Simulation summary

(CH3)2NNH2 adsorbed on Rh(111) already carrying 9.9 F adatoms per square nanometre (lateral cell area: 1.01 nm²) was studied in rev-vdW-DF2 (remark: this method missed its lab check on clean surfaces), where its adsorption energy (negative if bound) equals -3.10 eV and its change in adsorption energy from the clean surface (positive if weaker) equals -1.40 eV.
A Ga atom (neighbours O at 1.83, 1.85 and 1.86 Å; H at 1.71 Å; nearest metal In at 3.04 Å; 1.71 Å from the defect) at an O vacancy holding one H (charge +1; as H on metal; the missing O was bonded to 2 Ga and 1 Zn; nearest metals Ga at 1.9 Å, Ga at 1.9 Å, Zn at 2.3 Å, Zn at 3.6 Å and Zn at 3.7 Å) in amorphous In-Ga-Zn oxide (In:Ga:Zn = 1:4:1) was studied in r²SCAN ΔSCF (remark: not checked against measurements; a learned potential made the glass; without the cell's charged background, about 0.2 eV higher per unit of positive charge), where its core-level Ga 2p binding-energy shift (relative to its element's mean in the defect-free film) equals 0.56 eV.